DFT results

crystal & symmetry & system & theory & remark & theoretical energy band gap [eV] & measured \\
\hline
BaMnO$_3$ & R3m, No. 160 & +1.5% equibiaxial strain in (0001) & mBJ & - & 2.72 & - \\
CuPt-ordered In$_{0.5}$Ga$_{0.5}$Sb & R3m, No. 160 & - & PBE+D3 & - & 0.00 & In0.5Ga0.5Sb (alloy, F-43m): band gap = 0.43 eV \\
ordered Ge$_{0.5}$Si$_{0.5}$O$_2$ & I$\bar{4}$, No. 82 & -3% equibiaxial strain in (001) & PBE0 & - & 7.22 & - \\
MoS$_4$Sn & P$\bar{6}$m2, No. 187 & - & HSEsol & - & 0.54 & - \\
Cu$_3$SeTaTe$_3$ & R3m, No. 160 & +1.2% equibiaxial strain in (10$\bar{1}$0) & PBE & - & 0.99 & - \\
Cs2Cd2Sb2SeS5 & Cm & - & PBE & - & 1.18 & - \\
CoFe$_2$Ni & P4/mmm, No. 123 & cell parameters taken from CoPd$_2$Ni & BLYP & - & 0.00 & - \\
MoSTe & R3m & +1.2% biaxial strain in the (0001) plane & PBE+D3(BJ) & - & 0.33 & - \\
AgAl$_3$Cu$_2$ & Fmm2, No. 42 & +1.6% equibiaxial strain in (001) & r²SCAN & - & 0.00 & - \\
ordered Hf$_{0.5}$Ti$_{1.5}$N & Amm2, No. 38 & +0.5% uniaxial strain parallel to [010] & RPBE & - & 0.00 & - \\
MnSe & P6$_3$/mmc, No. 194 & - & HSE06 & doubtful: the step to a band edge, which was taken from another method's bands, may not hold here & 1.44 & MnSe (NaCl type, Fm-3m): band gap = 2.5 eV \\
Nb3VO8 & C222 & - & BLYP & - & 0.00 & - \\